Calculated properties

When Ta at the Σ5(001) twist GB in fcc Rh (substituting for Rh, 2.77 solute atoms per nm²) is calculated with PBEsol + Landauer transport (remark: the same calculation in r2SCAN missed its lab check on pure metals' clean boundaries; the solute changed the boundary's structure; may not be converged), the increase in resistance-area product over the clean boundary is 0.104 fΩ m², the resistance-area product is 0.525 fΩ m², the mean electron reflectance is 55.4 % and the Landauer conductance per unit cross-sectional area is 1.054 ×10¹⁵ S/m².
When solid molybdenum formation via MoF6(g) + 3/2 CH3OH(g) → Mo(s) + 3/2 CO(g) + 6 HF(g) is calculated with optB88-vdW//rev-vdW-DF2 (remark: this method missed its lab check, putting depositions too far uphill), the ΔE_el for the reaction is 4.10 eV, the Gibbs reaction energy at 200 °C, all gases at 1 bar each is 0.46 eV, the Gibbs reaction energy at 300 °C, all gases at 1 bar each is -0.24 eV and the Gibbs reaction energy at 400 °C, all gases at 1 bar each is -0.93 eV.
We ran CCSD(T)//ωB97X-D3(BJ) on Cl atom loss from gaseous SiHClBr to form SiHBr (remark: not checked against measurements) and found that its bond strength (BDE, 0 K) is 3.26 eV.
We ran r²SCAN with HSE06 band edges on In on Sc's site in ScAl7N8 (Cm) (an ordered alloy, with the pure elements as reservoirs) (remark: not checked against measurements) and found that its formation energy for E_F in the middle of the band gap is 3.56 eV and its defect charge state q (E_F at midgap) is 0.00 e.
We ran DFT-HSE06 on a N-on-Al antisite defect (NAl) in w-AlN (charge -3, spin 1/2, about C1 symmetry, nucleus: Al with 4 N at 1.83 to 1.90 Å, 3.64 Å from the atom with the most spin) (remark: the isotropic part lacks core polarization) and found that its isotropic component of the aluminum-27 hyperfine interaction is 4.92 MHz and its ²⁷Al anisotropic hyperfine constant b (A∥ = a + 2b) is 0.47 MHz.
We ran DFT-r2SCAN on Mn diffusion via vacancies in Al-Sc compound Al3Sc (Pm-3m) (on Al's site, paired with a vacancy of Al) and found that its Bader charge of Mn in the lowest-energy configuration is -0.40 e, its magnetic moment of the manganese atom in the minimum-energy configuration is 3.65 μ_B, its relaxation volume in the lowest-energy state is 0.0 Å^3, its d_min(Mn-Al) in the lowest-energy configuration is 2.80 angstrom and its d_min(Mn-Sc) in the lowest-energy configuration is 2.90 angstrom.
When the gas-phase ion-pair formation e⁻ + FeCpEt(CO) → FeCp(CO)⁺ + C2H5⁻ + e⁻ is calculated with r²SCAN-D4//ωB97X-D3(BJ) (remark: not checked against measurements; a ground state's spin is unsure), the thermochemical reaction threshold ΔE(0 K) is 9.79 eV.
We ran r²SCAN+rVV10 on Hf-substituted brookite TiO2 (2 Hf replacing Ti per 8 formula units) (one quasi-random cell, stress-free, space group Pc) (remark: not checked against measurements; the brookite cell's phonons weren't tested) and found that its average bond length at the Hf sites is 2.061 angstrom, its Hf effective coordination number is 5.9, its average bond length at the Ti sites is 1.945 angstrom and its Ti effective coordination number is 5.6.
When substitutional Ru on the Al site at the Σ5(310)[001] symmetric tilt grain boundary of CsCl-type RuAl (3.55 solute atoms per nm²) is calculated with PBEsol + Landauer transport (remark: the same calculation in r2SCAN missed its lab check on pure metals' clean boundaries; may not be converged), the increase in resistance-area product over the clean boundary is 0.14 fΩ m², the resistance-area product is 2.38 fΩ m², the mean electron reflectance is 75.8 % and the Landauer conductance per unit cross-sectional area is 0.3178 ×10¹⁵ S/m².
We ran r²SCAN+rVV10 on H2 adsorbed on F-terminated Si(100)-(2×1) with one F per dimer atom (coverage 0.85 per nm², intact) and found that its adsorption-induced deformation energy of the surface is 0.00 eV, its adsorbate deformation energy is 0.00 eV, its adsorbate-surface interaction energy E_int at the adsorbed geometry is -0.08 eV, its nonlocal correlation contribution to the adsorption energy (dispersion) is -0.05 eV, its ΔZPE of adsorption is 0.05 eV and its highest harmonic vibrational frequency of the adsorbate is 4390 cm-1.
We ran r²SCAN+rVV10 on a cluster of 5 Au atoms on adsorbate-free Ge(100) in the p(2×2) buckled-dimer reconstruction (lowest heaped or upright form) and found that its shortest Au-Au bond length in the cluster is 2.71 angstrom, its shortest interatomic distance to Ge in the surface is 2.38 angstrom, its overall charge state of the cluster from Bader charge analysis is -0.99 e, its Hirshfeld-partitioned net spin moment on the supported cluster is 0.0 μ_B and its metal–support adhesion energy of the whole cluster, with the free cluster held in its adsorbed shape (positive if bound) is 8.47 eV.
We ran r²SCAN+rVV10//rev-vdW-DF2 on the reaction SiH3SiH* → SiH3* + SiH* on Si-terminated PtSi(011) (axes b < a < c) (remark: the same calculation in rev-vdW-DF2 missed its lab check) and found that its E_TS − E_IS, with the adsorbed reactant as initial state is 0.38 eV.
We ran transition-state theory on ωB97M-V//PBE0-D3(BJ) with Lindemann falloff on the gas-phase reaction BH2OCH(CH2N(CH3)2)(CH3) → CH3N(CH3)CH2CHCH2 + BH2OH (remark: this method missed its lab check on main-group rates) and found that its log10 k (s⁻¹) at 300 °C in 100 Pa N2 is -10.2.
When interstitial Ru (Ru(i)) in B-O5Ta2 (C2/c) is calculated with DD-RSH-CAM (remark: a lower state may be missing; less sure for a partly filled d or f shell; this method missed its lab check), the (5+/4+) defect level above the top of the valence band is 1.89 eV, the (5+/4+) defect level below the bottom of the conduction band is 3.76 eV, the (4+/3+) defect level above the top of the valence band is 2.57 eV, the (4+/3+) defect level below the bottom of the conduction band is 3.08 eV, the (3+/2+) defect level above the top of the valence band is 2.96 eV and the (3+/2+) defect level below the bottom of the conduction band is 2.69 eV.
When the gas-phase dissociation RuCpMe(CO)⁺ → RuCpMe + CO⁺ is calculated with ωB97M-V//ωB97X-D3(BJ) (remark: not checked against measurements), the ΔE_diss(0 K) is 8.78 eV.
When a Zn atom (bonded to 4 O at 1.92 to 2.03 Å) in amorphous oxide with a metal composition of In:Ga:Zn = 1:1:4 (defect-free, quenched sample 2) is calculated with HSE06 on r²SCAN geometries (remark: such values missed their lab check; a learned potential made the glass), the nuclear quadrupole coupling constant C_Q of ⁶⁷Zn is -21.3 MHz.